copper metasilicate [Pmma, #51], +0.5% biaxial strain in the (001) plane by RS-DDH (remark: not the ground state) => maximum spin magnetic moment on a single atom 0.780 μ_B
I$_6$TiV [P$\bar{3}$1m, #162], on the lattice of ZrVI6 by LDA => maximum spin magnetic moment on a single atom 2.089 μ_B